Computed values

With DFT-r2SCAN, we obtain for a lanthanum atom occupying a calcium lattice site paired with an oxygen atom occupying a fluorine lattice site in cubic calcium fluoride (ground-state configuration in each charge state) (remark: not checked against measurements) a relaxation volume (charge 0) of 10.9 Å³, a slope of the formation energy with tensile biaxial strain in the (001) plane (charge 0) of -87 meV/% and a slope of the formation energy with tensile strain under uniaxial stress along [110] (charge 0) of -23 meV/%.
With ωB97M-V/SMD//B3LYP-D4, we obtain for the first transition state in the aqueous cleavage of the Si-Ge bond of SiH2(GeH3)-GeH3 (a cluster model of SiGe) by F⁻ with NH4⁺ (3 further explicit waters, etchant at 1 mol/L, its parts already together, associative path; at this point: Si-F forms) a Si-Ge Wiberg bond order (bond to the leaving group) of 0.90, an intrinsic atomic orbital charge on the central Si of 0.42 e, an intrinsic atomic orbital charge on the leaving Ge of 0.12 e and a Si-F Wiberg bond order (forming bond) of 0.12.